Calculations on the etch step (*N)2(*NH)Si(OCH3) + HF(g) + H2O(g) → (*N)2(*NH)SiF + CH3OH(g) + H2O(g) (HF replacing OCH3, with H2O as the proton's relay) on (0001) face of beta-Si3N4 carrying 6.0 NH2 and 6.0 NH groups per square nanometer (simulation cell of 1.50 nm²) with HSE06-D3(BJ)//r²SCAN+rVV10 (remark: not checked against measurements) yield a ΔE_ads of the co-adsorbed reactant pair (negative if favorable) of -1.24 eV, a reaction energy from separated reactants to separated products of -0.42 eV, a reaction energy from separated reactants to adsorbed products of -1.30 eV and an E(both gaseous products desorbed) − E(both adsorbed) of 0.88 eV.